{"compound": "the gas-phase dissociative ionization e⁻ + CoCp(OH2) → CoCp⁺ + H2O + 2 e⁻", "method": "CCSD(T)//ωB97X-D3(BJ)", "remark": "not checked against measurements; some of this molecule's thresholds have a large triples correction", "thermochemical threshold energy at 0 K [eV]": 7.76}
{"compound": "monoclinic As2Se3", "system": "gold dopant on an arsenic site (Au_As), Wyckoff position 4e, coordinated by 3 Se at 2.43 Å on average", "method": "r2SCAN+rVV10 with HSE06 band edges", "remark": "a lower state may be missing; such peaks were too low in GaN", "emission peak if radiative (electron capture at charge 0) [eV]": 0.91}
{"compound": "wurtzite AlN with Ca on 16.7% of the cation sites and Si on 16.7% of the cation sites", "system": "(0001) film at -2% biaxial strain, one quasi-random Al32Ca8Si8N48 cell, uniform polarization reversal through the layered hexagonal structure", "method": "DFT-r2SCAN", "remark": "not checked against measurements", "switching barrier [meV per formula unit]": 581.2, "energy of the reversed state relative to the start, with the dopants left in place [meV per formula unit]": -10.1, "spontaneous polarization (half the charge switched along c) [μC/cm²]": 136.1}
{"compound": "gas-phase dissociation TiEt4⁻ → TiEt3 + C2H5⁻", "method": "ωB97M-V//ωB97X-D3(BJ)", "remark": "not checked against measurements", "dissociation energy at 0 K [eV]": 3.52}
{"compound": "amorphous In-Ga-Zn oxide (In:Ga:Zn = 3:2:1)", "system": "O atom (bonded to 3 In and 1 Zn; to 2 In and 1 Zn without the defect; 2.62 Å from the defect) at an O vacancy with one H 2.9 Å away (charge -1; as H on metal; the missing O was bonded to 1 In, 1 Ga and 2 Zn; the metals nearest to the vacant site are Ga at 1.7 Å, In at 1.9 Å, Zn at 2.2 Å, Zn at 2.3 Å and In at 3.6 Å)", "method": "LAK on r2SCAN geometries", "remark": "such values missed their lab check; a learned potential made the glass; it may ionize in a larger cell; metals trap two of the electrons, and in HSE06 such forms are almost never as stable as charge +1; the sign means little, as η is near 1", "quadrupole coupling C_Q of ¹⁷O [MHz]": -1.72}
{"compound": "gas-phase dissociative ionization e⁻ + AsMe2(OiPr) → AsMe2 + OiPr⁺ (rearranged) + 2 e⁻", "method": "PBE0-D3(BJ)//ωB97X-D3(BJ)", "remark": "not checked against measurements", "thermochemical threshold energy at 0 K [eV]": 8.62}
{"compound": "bare Ge(100), with buckled dimers (p(2×2))", "system": "Ru atom (bonded to 7 C, and to 3 Ge of the surface) of intact adsorbed Ru(EtCp)2, coverage 0.78 per nm²", "method": "r2SCAN on r2SCAN+rVV10 geometries", "remark": "partly dissociated, with a bond stretched by over 18%", "Bader charge of Ru (ground state) [e]": 0.33, "Bader charge of Ru (with the core hole, counting its charge) [e]": 0.04, "adsorbate's gain of Bader electrons with the core hole (which overstates the charge transfer)": 0.71}
{"compound": "amorphous In-Ga-O with In:Ga = 1:1", "system": "H atom (neighbours Ga at 1.74 Å (which has 3 O), Ga at 1.76 Å (3 O); nearest O at 2.65 and 2.70 Å) at an O vacancy holding one H (charge +1; as H on metal; the missing O was bonded to 1 In and 2 Ga; nearest metals Ga at 1.9 Å, Ga at 1.9 Å, In at 2.4 Å, In at 3.4 Å and Ga at 3.5 Å)", "method": "HSE06 on r2SCAN geometries", "remark": "such values missed their lab check, which had only other elements; a learned potential made the glass; the sign means little, as η is near 1", "quadrupole coupling C_Q of ²H [MHz]": 0.047, "field-gradient asymmetry η": 0.88}